| crystal | space group | case | theory | remark | highest phonon wavenumber at q = 0 (without LO–TO splitting) [cm-1] |
|---|---|---|---|---|---|
| SrRhIrGe2 | I-4m2 | - | GGA-PBEsol | without LO-TO splitting | 255 |
| In3AlAs2Sb2 | Cmm2 | +1% uniaxial strain along [010], other dimensions held | r²SCAN | without LO-TO splitting | 305 |
| Cd₆S₅Se | P3̄m1, No. 164 | - | r²SCAN | without LO-TO splitting | 274 |
| Ba2MgIn3 | Cm | - | GGA-PBEsol | without LO-TO splitting | 216 |
| CaLi₄P₂ | R3̄m, No. 166 | - | PET-OMat-S+D3(BJ) (machine-learned potential) | without LO-TO splitting | 511 |
| Zn₃MgS₂Se₂ | Fmm2, No. 42 | - | r²SCAN | without LO-TO splitting | 341 |
| KRbCl₂ | R3̄m, No. 166 | - | GGA-PBEsol | without LO-TO splitting | 145 |
| Al3BP3Sb | P3m1 | at 6 GPa | HSE | without LO-TO splitting | 613 |